DFT results

Q: What does transition-state theory on optB88-vdW//r2SCAN+rVV10 give for tricarbonyl(cycloheptatriene)molybdenum adsorbed on model SiOCH: methylated a-SiO$_2$, 2.8 Si-CH$_3$ nm⁻², 1.4 OH nm⁻² (1.45 nm² supercell) (remark: not checked against measurements; one patch of a glass that a learned potential made; the slab may have a lower form)?
A: The Arrhenius E$_{des}$ for intact molecular desorption at 250 °C is 0.88 eV, the log10 of the rate constant for non-dissociative desorption in s⁻¹ at 150 °C is 8.0, the log10 of the rate constant for non-dissociative desorption in s⁻¹ at 250 °C is 10.0, the log10 of the rate constant for non-dissociative desorption in s⁻¹ at 350 °C is 11.4 and the log10 of the rate constant for non-dissociative desorption in s⁻¹ at 450 °C is 12.3.

Q: What does harmonic transition-state theory on rev-vdW-DF2 give for Ti(HCl)NCl$_2$* formation from Ti(NH)Cl$_3$* on N/Ti-terminated TiN(100) (remark: this method missed its lab check on barriers)?
A: The log10 of the forward rate coefficient in s⁻¹ at 200 °C is -11.8, the log10 of the forward rate coefficient in s⁻¹ at 300 °C is -7.2 and the log10 of the forward rate coefficient in s⁻¹ at 400 °C is -4.0.

Task: estimate the RPBE//r2SCAN+rVV10 result for the reaction O-H* + AlCl3 → O-AlCl2* + HCl (first ligand exchange) on wurtzite ZnO(0001) with a bridging hydroxyl coverage of 5.6 OH/nm² (1.08 nm² surface cell) (remark: r2SCAN+rVV10 missed its lab check on barriers; the polar slab has an unscreened field).
Answer: ΔE‡ (from an intermediate) 2.08 eV, E$_{TS}$ relative to separated reactants -0.81 eV and reverse reaction barrier measured from an intermediate 1.55 eV

Task: estimate the HSE06 ΔSCF on r2SCAN geometries result for the point defect F$_{i}$ in zinc-blende SiGe (an ordered alloy, charge -1, atom: Ge with 4 Si at 2.41 to 2.52 Å, 4.4 Å from the defect) (remark: such values missed their lab check; one k-point can split like atoms by about 0.3 eV).
Answer: Ge 2p core-level shift relative to the perfect crystal -0.60 eV

Task: estimate the LAK + Boltzmann transport with a constant relaxation time result for Zn$_{12}$Sc (No. 139) (r2SCAN-relaxed structure) (remark: the same calculation in r2SCAN missed its lab check on Hall coefficients for a constant mean free path; the mean Hall coefficient's sign depends on the scattering that is assumed).
Answer: ordinary R$_H$ at 295 K (H ∥ a, low-field limit, negative if electron-like) -2.80 ×10⁻¹⁰ m³/C, low-field ordinary Hall coefficient R$_H$ at 295 K for B ∥ c 1.08 ×10⁻¹⁰ m³/C and ordinary Hall effect (OHE) coefficient averaged over orientations at 295 K (weak field, negative for electrons) -1.51 ×10⁻¹⁰ m³/C

Q: What does r2SCAN ΔSCF on r2SCAN+rVV10 geometries give for a surface Ru atom (bonded to 9 Ru, and to Cl of the adsorbate; 1.2 Å below the adsorbate-free surface's top heavy atom; one of 2 alike) beside reacted SiMe3Cl (split into C3H9Si (on O) and Cl (on Ru)) on Ru(0001) with one hcp-bound O atom per four top-layer Ru atoms (2×2 periodicity) (0.99 nm⁻² coverage) (remark: its lab check passed, but had no case like this; other products may be lower)?
A: The Ru 3d5/2 core-level binding energy relative to E$_F$ (calibrated against one experimental peak) is 279.63 eV, the ΔE$_B$(Ru 3d5/2) relative to the substrate line is -0.36 eV, the Ru 3d5/2 XPS shift due to initial-state effects, measured from the substrate's own peak is -0.31 eV and the final-state contribution to the Ru 3d5/2 core-level shift relative to the substrate peak is -0.05 eV.

Q: What does harmonic transition-state theory on rev-vdW-DF2 give for the reaction AlH(N(CH3)2)2* → Al(N(CH3)2)2* + H* on Al/Rh-terminated RhAl(110) (remark: this method missed its lab check on barriers)?
A: The log10 of the forward rate coefficient in s⁻¹ at 200 °C is 12.7, the log10 of the forward rate coefficient in s⁻¹ at 300 °C is 13.0, the log10 of the forward rate coefficient in s⁻¹ at 400 °C is 13.1, the log10 k$_b$ (s⁻¹ per site, unit coverages) at 300 °C is 13.1 and the log10 of the reaction probability per gas-surface collision at 300 °C is 0.0.

Task: estimate the DFT-r2SCAN result for interstitial O$_2$ in a-InGaZnO with In:Ga:Zn = 10:1:1 (charge -1, as a superoxide ion, with O bonded to Zn at 2.08 Å, and O bonded to In at 2.38 Å, In at 2.64 Å) (remark: a learned potential made the glass).
Answer: internuclear separation of the bonded O–O pair 1.329 angstrom, highest harmonic vibrational frequency of the defect atoms (host fixed) 1161 cm⁻¹ and average Bader effective charge of the O in question -0.40 e

Task: estimate the r2SCAN ΔSCF on r2SCAN+rVV10 geometries result for a Si atom (bonded to 3 H and N; one of 2 alike) of intact adsorbed trisilylamine on pristine (0001) facet of α-phase Al$_2$O$_3$ (0.73 nm⁻² coverage) (remark: its lab check passed, but had no case like this; at best metastable, as a reacted form is lower).
Answer: Si 2p3/2 BE (vs. E$_{vac}$ of the adsorbate-free surface, one-point calibration to experiment) 106.32 eV

Task: estimate the DFT-PBEsol result for wurtzite Al$_{0.75}$Sc$_{0.25}$N alloyed with Gd at 4.17% of the cation sites (cell relaxed to zero stress, single Al$_{34}$Sc$_{12}$Gd$_2$N$_{48}$ SQS, all units switched together via the layered hexagonal phase) (remark: not checked against measurements).
Answer: polarization switching barrier 103.2 meV per formula unit and energy offset of the reversed-polarization state from the starting state, without dopant migration 7.6 meV per formula unit

Task: estimate the transition-state theory on r2SCAN+rVV10 result for (cyclopentadienyl)tris(dimethylamido)hafnium adsorbed on a full inhibitor layer of diethyl sulfide (bound by Et2S → C2H5S* + C2H5*; 2.7 per nm²) on bare W(110) (1.48 nm² cell, gas at 10 Pa) (remark: not checked against measurements; with estimated vibrations).
Answer: log10 of the equilibrium fractional coverage by the intact molecule at 250 °C, ignoring reactions -8.6

Task: estimate the r2SCAN+rVV10 result for (cyclopentadienyl)tris(dimethylamido)hafnium adsorbed on a full inhibitor layer of bis(dimethylamino)dimethylsilane (bound by SiMe2(NMe2)2 + H* → SiC4H12N* + C2H7N; 1.7 per nm²), less one molecule per cell, on amorphous HfO$_2$ surface with an OH density of 6.7 nm⁻² (1.19 nm² supercell) (remark: one patch of a glass that a learned potential made).
Answer: closest N···H contact, N of the molecule to H of the surface 2.09 angstrom, precursor Hf height above the top non-hydrogen atom of the undisturbed layer -1.0 angstrom and net Bader charge of the adsorbed molecule 0.02 e